{"formula": "V_As–2F complex near the Al2O3/cation-terminated In0.5Ga0.5As(001) interface", "case": "2.0 Å inside In0.5Ga0.5As from interface 1, the cation-terminated top In0.5Ga0.5As (001) surface capped by Al2O3", "xc": "r2SCAN meta-GGA", "remark": "one site in one model; shallow levels aren't counted", "stable charge state for E_F from E_V to E_C in In0.5Ga0.5As [e]": 1}